ordered GeS0.5Te0.5 (space group Pm) ((100) in-plane biaxial strain of +1.6%) was studied in PET-OMat-S (machine-learned potential), where its volume per atom equals 27.4 Å^3/atom.
A sheet of Pb2SeS was studied in r2SCAN (remark: doubtful: it includes the strain energy of another functional's geometry), where its formation energy per atom equals -0.58 eV atom⁻¹.
ZrGeSi2O8 (space group Imm2) was studied in r2SCAN, where its volume per atom equals 9.5 Å^3/atom.
Within PET-MAD-S 1.6 (machine-learned potential), Ti2Ag (space group I4/mmm) (cell parameters taken from Zr2Ag) is found to have a lowest q = 0 optical phonon frequency ν_opt (minus sign if imaginary) of 61.09 1/cm.
Within rVV10, ZrPtS4 (space group C2/m) (uniaxial [001] strain of +1.6%) (remark: without LO-TO splitting) is found to have a top zone-centre optical mode of 328 1/cm.
Within PET-OMAD-S (machine-learned potential), Au2AgSn (space group P-6m2) (-2% biaxial strain in the (0001) plane) is found to have an energy difference ΔE with respect to the unstrained lattice of 4.804 meV atom⁻¹ and a mean in-plane normal stress in the tension-positive convention of -1.845 GPa.
TlGaSeTe (space group R3m) was studied in PBE+D3(BJ), where its formation energy per atom equals -0.18 eV atom⁻¹.
Within PBE, ordered InP0.5Sb0.5 (space group R3m) is found to have a formation energy per atom of -0.13 eV atom⁻¹.
Within HSE06@PBE, In3GaSe4 (space group P3m1) (+1.5% uniaxial strain along [1-100]) is found to have a computed minimum vertical band gap of 0.837 eV.
Within r2SCAN, PtRu2GaAl2 (space group Cmmm) (at 7.5 GPa) is found to have a computed band-gap energy of 0.00 eV.
Within r2SCAN+D4+SOC, Rb6BiAs (space group P4/mmm) (at 6 gigapascals) is found to have an electron effective mass m* of 0.17 m_0.
Within PBE0@PBE, Rb5PI2 (space group P4/mmm) (at 2 GPa) is found to have a computed minimum vertical band gap of 2.527 eV.
CoNiB2 (space group P21/m) (uniaxial [001] strain of -1.6%) was studied in LDA (remark: doubtful: the average over energy may be far from the value at the Fermi level itself, and can even change the other way), where its electronic density of states near the Fermi level (within about 0.2 eV) equals 0.464 states/eV per atom.
PtPdSe4 (space group P21/c) (+2% uniaxial strain along [010]) was studied in rev-vdW-DF2, where its maximum distance from Se to its first-shell neighbors equals 2.476 Å.
Within r2SCAN, Hf5O4N (space group R-3m) is found to have a crystallographic density Dx of 13.73 g/cm^3, an average nearest-neighbour interatomic distance of 2.268 Å, a lattice parameter along the a axis of 3.015 Å, a c-axis lattice parameter of 44.72 Å and a mean bond length between the O site and its 6 nearest neighbours of 2.325 Å.
Within PBE, GeSi7 (space group Pm) is found to have a bulk modulus of 85 GPa.